the reaction HCOOH* → CHOH* + O* on Mo(110) precovered with 1.7 PhEt per nm², 1.75 nm² cell, PhEt: ethylbenzene by optB88-vdW//rev-vdW-DF2 (remark: the same calculation in rev-vdW-DF2 missed its lab check on clean surfaces' barriers; the search may have missed a lower arrangement of the layer; any barrier to entering the layer is left out) -> apparent activation barrier, referenced to the gas-phase reactant -1.24 eV
reaction Ir(MeCp)(chd)* → Ir(chd)* + (MeCp)* on Ir(111) precovered with 3.7 NH per nm², 1.61 nm² cell, chd: 1,3-cyclohexadiene by optB88-vdW//rev-vdW-DF2 (remark: the same calculation in rev-vdW-DF2 missed its lab check on clean surfaces' barriers; the search may have missed a lower arrangement of the layer; any barrier to entering the layer is left out; DFT didn't follow the whole path) -> apparent activation barrier, referenced to the gas-phase reactant -0.03 eV
the reaction RhH(PF3)4* → RhH(PF3)3* + PF3* on Rh(111) precovered with 5.1 P per nm², 1.57 nm² cell by RPBE//rev-vdW-DF2 -> apparent activation barrier, referenced to the gas-phase reactant 1.50 eV
reaction Ru(cymene)(chd)* → Ru(cyclo[C(C(CH3)2)CHCHC(CH3)CHCH])(chd)* + H* on Ru(0001) precovered with 5.7 NH per nm², 1.59 nm² cell, chd: 1,3-cyclohexadiene, cymene: p-cymene by rev-vdW-DF2 (remark: this method missed its lab check on clean surfaces' barriers; the barrier may be too high, as the path starts above the reactants' lowest state; any barrier to entering the layer is left out) -> apparent activation barrier, referenced to the gas-phase reactant -0.35 eV
dissociation of adsorbed MoOI<sub>4</sub> into MoI<sub>4</sub>* and O* on Si-terminated t-MoSi<sub>2</sub>(112) (tetragonal) by RPBE//rev-vdW-DF2 (remark: an earlier saddle may be higher) -> apparent activation barrier, referenced to the gas-phase reactant -1.83 eV
the reaction Al(C2H5)3* → Al(C2H5)2* + C2H5* on Al-terminated θ-CuAl2(001) precovered with 2.2 dmap per nm², 1.83 nm² cell, dmap: 1-dimethylamino-2-propoxide by rev-vdW-DF2 (remark: this method missed its lab check on clean surfaces' barriers; the layer rearranges into a higher form than its reference, and a lower one may exist) -> apparent activation barrier, referenced to the gas-phase reactant -0.07 eV